Simulation summary

platinum silicide (Pnma, No. 62), randomly distributed substitutional Pt on Si sites, 12.0 per 100 lattice sites, or 24% of the Si sites by DFT (PBEsol) (remark: the perfect host distorts too; part may come from the host's own distortion; the lattice partly rebuilt itself on relaxing; a cell changed shape, which a film might not allow) -> root-mean-square displacement of atoms from their ideal lattice positions 0.39 Å, largest principal strain against the perfect crystal at equal volume (in any cell, uncertain by up to 2 points) 7.7 %
bare Cu(111), reaction Mo(NMe2)4 → C8H23MoN4* + H* (by C-H scission; Mo(NMe2)4 = tetrakis(dimethylamido)molybdenum), 0.88 nm² cell, gas at 10 Pa by transition-state theory on rev-vdW-DF2//r2SCAN+rVV10 (remark: this method missed its lab check on sticking probabilities; crowded by its periodic images; with estimated vibrations) -> Arrhenius activation energy at 250 °C, relative to the adsorbed state 0.59 eV, log10(k/s⁻¹) from the adsorbed state at 250 °C 8.1, log10 k_r (reverse reaction, k_r in s⁻¹) at 250 °C 10.0, log10 of the reaction probability per surface collision at 250 °C -2.8
pristine bixbyite In₂O₃(111) surface, reaction In(HCOO)* + HCOOH(g) → In(HCOO)2* + H* (on O) at a top In atom (originally bonded to 5 O), 1.78 nm² cell by rev-vdW-DF2//r2SCAN+rVV10 (remark: not checked against measurements; a state may be metastable) -> energy change on ligand uptake -1.11 eV
intermediate of the gas-phase oxidative addition Ir(EtCp) + CH4 → IrH(EtCp)(CH3), triplet, with both the old and the new bonds by ωB97X-D3(BJ) -> C-H internuclear distance for the bond broken in going from reactants to products 1.14 Å, MBO(C–H) for the bond broken during the reaction 0.84, Ir-C internuclear distance for the bond formed in going from reactants to products 2.34 Å, bond order (Mayer) of the Ir–C bond formed on going from reactants to products 0.29, Ir-H internuclear distance for the bond formed in going from reactants to products 1.99 Å, bond order (Mayer) of the Ir–H bond formed on going from reactants to products 0.18
4H-SiC (P63mc), B on C's site next to a vacancy of C, in its lowest form at each charge by HSE06 hybrid DFT (remark: not checked against measurements) -> (+1/0) thermodynamic transition level above the valence band edge 1.98 eV, pressure dependence of the (+1/0) level above E_V, d(E_T − E_V)/dP -6 meV/GPa, pressure coefficient of the energy separation from the (+1/0) level up to the CBM 8 meV/GPa
bare molybdenum(110), reaction OctPO3H2 → C8H18O3P* + H* (by O-H scission; OctPO3H2 = octylphosphonic acid), 1.54 nm² cell, gas at 10 Pa by transition-state theory on rev-vdW-DF2//r2SCAN+rVV10 (remark: this method missed its lab check on sticking probabilities; crowded by its periodic images) -> log10(k/s⁻¹) from the adsorbed state at 250 °C 12.9, log10 k_r (reverse reaction, k_r in s⁻¹) at 250 °C -3.0, log10 of the reaction probability per surface collision at 250 °C 0.0
Sn_5 cluster on the clean distorted cubic TaN(100) surface, unreacted with the surface by r2SCAN+rVV10 (remark: this method missed its lab check; the slab's magnetism may be an artefact; a soft, vacancy-free slab, unlike the real crystal) -> energy of the heaped or upright form less the flat-lying form 0.39 eV
the gas-phase abstraction Ni(dmap)2 + OH → Ni(CH3N(CH3)CH2CH(CH2)O)(dmap) + H2O, dmap: 1-dimethylamino-2-propoxide by transition-state theory with Eckart tunneling on PBE0-D3(BJ)//ωB97X-D3(BJ) (remark: not checked against measurements; overstated, as the saddle lies below the reactants) -> log10 rate constant (cm3 molecule-1 s-1, 100 °C, high-P limit) -9.6, log10 rate constant (cm3 molecule-1 s-1, 200 °C, high-P limit) -10.2, log10 rate constant (cm3 molecule-1 s-1, 300 °C, high-P limit) -10.7, log10 rate constant (cm3 molecule-1 s-1, 400 °C, high-P limit) -11.0
clean (111) surface of iridium, surface Ir atom (bonded to 9 Ir, and to Al of the adsorbate; level with the adsorbate-free surface's top heavy atom) beside intact adsorbed AlCl3, coverage 0.98 per nm² by r2SCAN on r2SCAN+rVV10 geometries -> ground-state Bader charge of Ir -0.66 e, q_Bader(Ir) with the core hole (hole charge included) -0.76 e
reaction W(CH₃)* + H* → W* + CH₄* on Si-terminated tetragonal WSi₂(112) by harmonic transition-state theory on RPBE//rev-vdW-DF2 (remark: probably too high; only an estimate, as no saddle converged) -> log10 of the forward rate constant in site⁻¹ s⁻¹ at 200 °C and unit coverages -0.2, log10 of the forward rate constant in site⁻¹ s⁻¹ at 300 °C and unit coverages 2.3, log10 of the forward rate constant in site⁻¹ s⁻¹ at 400 °C and unit coverages 4.0, log10 of the reverse rate coefficient in s⁻¹ per surface site at 300 °C, for unit coverages of the reacting species 8.5
TiO₂ glass, one Ne atom, at one cell's lowest site, centred 2.33 Å from the nearest atom of the undisturbed glass, closest contact Ne to O 2.44 Å, at rest by r2SCAN+rVV10 (remark: a learned potential made the glass) -> Bader atomic charge Q(Ne) -0.04 e, maximum displacement d_max of any glass atom 0.12 Å, glass strain energy 0.05 eV
oxidative addition RhCl(PF₃)(g) + N₂H₄(g) → Rh(NH₂)₂Cl(PF₃)(g) by PBE0-D3(BJ) on a saddle from the learned potential OrbMol-v2 (remark: not checked against measurements; DFT didn't confirm this saddle) -> transition-state energy without ZPE or thermal corrections vs. the free reactants (singlet route, step 2 of 2) -19.0 kJ/mol
OH/H-terminated Si(100)-(2×1) (one of each per dimer, all OH on the same side of the dimer row), Mo atom (bonded to 2 O and 2 Cl, and to O of the surface) of intact adsorbed MoO2Cl2, coverage 0.85 per nm² by r2SCAN on r2SCAN+rVV10 geometries (remark: at best metastable, as a reacted form is lower; less sure, as electrons probably drifted into a level that the hole pulls down) -> q_Bader(Mo) with the core hole (hole charge included) 2.10 e, core-hole-induced increase in the adsorbate's Bader electron count (overestimates CT) 0.76
silica (P3₁21, No. 152), α-quartz structure, in tension along [0001], other stresses relaxed by r2SCAN meta-GGA (remark: past the first instability in r2SCAN) -> min. phonon freq. (47.5% tensile strain, small-supercell q-points, excl. Γ acoustic modes, imaginary if < 0) -2.33 THz
ordered InAs₀.₂₅P₀.₇₅ (P4̄3m, No. 215), Alᵢ, an ordered alloy, in the growth that favours it most, with chemical potentials relative to the elements of -0.76 eV for Al by r2SCAN+rVV10 with HSE06 band edges (remark: a lower state may be missing; an unsure finite-size correction; not checked against measurements) -> formation energy in the +3 charge state with the Fermi level at the valence band maximum 0.64 eV, defect formation energy with E_F halfway between the VBM and CBM 2.35 eV
hydrogenated amorphous silicon carbon nitride (SiCN:H) with 39 at.% H (model composition Si₃₆N₂₂C₂₈H₅₄), reaction Si-N + CH3OH → Si-OCH3 + H-N of one molecule with one Si-N bond, at one 1.75 Å bond picked for a low transition state, with the attacked Si bonded to 1 H and 3 N, and the leaving N to 3 Si at angles of 113° and 122° to the bond by transition-state theory on r2SCAN+rVV10 (remark: not checked against measurements; the glass is a bond-switching model; the highest of 2 saddles; no tunnelling or back reaction) -> log10 of the pre-exponential factor in s⁻¹ at 900 °C, including the zero-point contribution 11.4
a-HfO₂ (6.7 OH/nm²), reaction C2H5O* + H* → EtOH at a full inhibitor layer of ethanol (bound by EtOH + OH* → C2H5O* + H2O; 5.9 per nm²), 1.19 nm² cell by r2SCAN+rVV10 (remark: one patch of a glass that a learned potential made) -> d_TS(H–O) of the bond formed in the reaction 1.20 Å, d_TS(O–H) of the bond cleaved in the reaction 1.22 Å, d_TS(O–Hf) of the bond cleaved in the reaction 2.21 Å, lower bound on ν_imag of the transition state 948 cm⁻¹, ΔE_ZPE‡ -0.12 eV
adsorbed Cl₂ on bare Al(111), coverage 0.91 per nm², reacted: split into 2 × Cl (on Al), 1 Cl-Cl bond opened by rev-vdW-DF2 (remark: the same calculation in r2SCAN+rVV10 missed its lab check) -> adsorption energy with surface reaction, referenced to the gas-phase molecule (exothermic negative) -4.43 eV
the reaction chain-C6* → CCCCC* + C* on Si-terminated IrSi(011) (axes b < a < c), chain-C6: a chain of bare carbon atoms by r2SCAN+rVV10//rev-vdW-DF2 (remark: the same calculation in rev-vdW-DF2 missed its lab check) -> forward activation barrier from the adsorbed reactant 1.97 eV
cleavage of the Ti-O bond in Ti(OH)₃-OSi(OH)₃ (a model cluster for Ti silicate) by aqueous H₃PO₄, 3 further explicit waters, etchant at 1 mol/L, a path on which the metal first binds the new group by LC-ωPBE-D3(BJ)/SMD//B3LYP-D4 (remark: this method missed its lab check; includes the metal's uptake of water; the metal may hold too few waters; forms with a further bridge, which can be much lower, were left out) -> complexation free energy at 25 °C (reactant complex minus separated reactants) -1.2 kJ/mol, first transition-state free energy referenced to the reactants at infinite separation (titanium–oxygen bond formation, 25 °C) 2.7 kJ/mol, ΔG for forming the first intermediate, with the bond unbroken and a new non-water ligand on the metal, from the separate reactants at 25 °C -22.2 kJ/mol, ΔG(separated reactants → TS2) at 25 °C (H transfer) 5.0 kJ/mol, ΔG of the second intermediate vs. separated reactants (bond intact, new ligand other than H2O on the metal, 25 °C) 5.4 kJ/mol, relative Gibbs energy of TS3 (Ti-O scission, 25 °C, separated reactants = 0) 9.6 kJ/mol
Ti-doped polar orthorhombic HfO₂ (Pca2₁) with Ti on 6.25% of cation sites, (111) film at +3% biaxial strain, one quasi-random Hf30Ti2O64 cell, single domain, axis 1 the long one and 3 along the polarization as counted from fluorite by DFT-LDA (remark: not checked against measurements; linear only in small strains) -> C44 80 GPa, C55 29 GPa, C66 102 GPa
rhombohedral yttrium oxyfluoride, Sn_Y by DD-RSH-CAM -> closest tin–oxygen distance, charge state +1 1.98 Å, displacement of Sn from the lattice site in charge state +1 0.19 Å, closest tin–oxygen distance, charge state -1 2.13 Å, displacement of Sn from the lattice site in charge state -1 0.14 Å
P21/c Hf₀.₅Zr₀.₅O₂ co-doped with 12.5% La and 6.25% Ti on the cation sublattice, charge-compensated by vacancies on 3.12% of O sites, stress-free, one quasi-random Hf13Zr13La4Ti2O62 cell by r2SCAN meta-GGA (remark: not checked against measurements) -> pseudocubic short-axis length 5.183 Å, intermediate edge length of the pseudocubic cell 5.219 Å, longest pseudocubic lattice parameter 5.365 Å
polar orthorhombic ZrO₂ (space group Pca2_1) with 12.5% of the cations replaced by Sc and 12.5% by Ta, stress-free, one quasi-random Zr24Sc4Ta4O64 cell, single domain, axis 1 the long one and 3 along the polarization as counted from fluorite by HSE06 hybrid DFT (remark: not checked against measurements) -> C11 316 GPa, C22 393 GPa, C33 387 GPa, C23 124 GPa, C13 83 GPa, C12 118 GPa